Calculated properties

According to PET-OMAD-S (machine-learned potential), cubic perovskite PbTiO$_3$ has a shear modulus (Hill average) of 91.62 GPa, a Young's modulus (Hill average) of 234.2 GPa, an energy relative to the R3m structure of 11.80 meV/atom, a Poisson's ratio (Hill average) of 0.278, a longitudinal speed of sound in a polycrystal of 5.974 km/s and a transverse speed of sound in a polycrystal of 3.311 km/s. In experiments on PbTiO3 (P4mm), the Young's modulus is 81 GPa (298 K). In experiments on PbTiO3 (phase not stated), the Poisson's ratio is 0.2 (approximate, ceramic with PbTiO3 main phase).

At the PBE level, HfZrNbN$_3$ [Imm2] shows a volume of 12 Å³/atom.